a-HfO2 functionalized with OH at 6.7 groups/nm², surface Hf atom (bonded to 6 O, and to O of the adsorbate; 3.2 Å below the adsorbate-free surface's top heavy atom) beside intact adsorbed AlMe2(OiPr), coverage 0.84 per nm²; HSE06 ΔSCF on r2SCAN+rVV10 geometries (remark: its lab check passed, but had no case like this; one small patch, and a learned potential made the glass; its calibration, in a metal, may not carry over; less sure for a transition metal in a compound); hafnium 4f7/2 ionisation energy referred to the adsorbate-free surface's vacuum level after calibration against a single measured line: 20.85 eV